Task: estimate the r2SCAN result for Ba2Rh3Pb (P6_3/mmc).
Answer: crystal density 9.64 g/cm^3, cohesive energy per atom 4.10 eV per atom and DOS at EF 0.75 per eV per atom

Task: estimate the r2SCAN result for double perovskite Ba2HoOsO6.
Answer: crystal density 8.28 g/cm^3 and decomposition energy ΔEd (compound minus competing phases) -100 meV per atom

Q: What does r2SCAN give for Ni11Fe4S16 (I-42m)?
A: The crystal density is 4.29 g/cm^3, the decomposition energy ΔEd (compound minus competing phases) is 72 meV per atom, the cohesive energy per atom is 4.21 eV per atom and the DOS at EF is 0.51 per eV per atom.

Q: What does r2SCAN give for Lu2TiO5 (C2/m)?
A: The crystal density is 8.08 g/cm^3, the decomposition energy ΔEd (compound minus competing phases) is 24 meV per atom and the cohesive energy per atom is 7.12 eV per atom.

Q: What does r2SCAN give for Zr3RhIr2Sn3 (P-62m)?
A: The crystal density is 10.78 g/cm^3, the decomposition energy ΔEd (compound minus competing phases) is 10 meV per atom, the cohesive energy per atom is 6.00 eV per atom and the DOS at EF is 0.18 per eV per atom.

In the lab, ZnIn2S4 ((III)a layered polytype, R3m) shows a density of 4.42 g/cm³.
Q: What does r²SCAN+rVV10 give for zinc indium sulfide (Imma)?
A: The crystal density is 4.68 g/cm^3, the decomposition energy ΔEd (compound minus competing phases) is 64 meV per atom and the cohesive energy per atom is 3.53 eV per atom.

Q: What does r²SCAN+rVV10 give for Hf3Te4S (P-3m1)?
A: The crystal density is 8.34 g/cm^3, the decomposition energy ΔEd (compound minus competing phases) is 65 meV per atom, the cohesive energy per atom is 5.25 eV per atom and the DOS at EF is 0.26 per eV per atom.

Q: What does r2SCAN give for Mn5Ge3B (P6_3/mcm)?
A: The crystal density is 7.49 g/cm^3, the decomposition energy ΔEd (compound minus competing phases) is 60 meV per atom, the cohesive energy per atom is 3.96 eV per atom and the DOS at EF is 0.34 per eV per atom.

In experiments on NaNiO2 (monoclinic low-temperature form, C2/m), the density is 4.72 g/cm³.
Task: estimate the r²SCAN+U result for sodium nickel oxide (C2/c).
Answer: crystal density 4.83 g/cm^3

Task: estimate the r²SCAN+U+rVV10 result for RbMnCl4 (P2_1/c).
Answer: crystal density 2.94 g/cm^3 and decomposition energy ΔEd (compound minus competing phases) 54 meV per atom

Q: What does PBE give for Ta2WCu2Si2 (I4/mmm)?
A: The crystal density is 11.95 g/cm^3, the decomposition energy ΔEd (compound minus competing phases) is 82 meV per atom, the cohesive energy per atom is 6.11 eV per atom and the DOS at EF is 0.17 per eV per atom.

Task: estimate the r2SCAN result for Ba2Ni3Pd12Ag2 (R-3m) (NSP calculation).
Answer: crystal density 10.01 g/cm^3, cohesive energy per atom 4.02 eV per atom and DOS at EF 1.28 per eV per atom